DFT results

## YBi₂O₄Br [P4/mmm]
r2SCAN results
remark: doubtful
κL along the c axis at room temperature: 1.711 W/m-K